Computed values

[LDA] tetragonal dizirconium silicide (I4/mcm, #140), W substituting for Zr (W_Zr), sublattice concentration 1/16 (remark: doubtful: it includes the strain energy of another functional's geometry): substitutional energy = 0.96 eV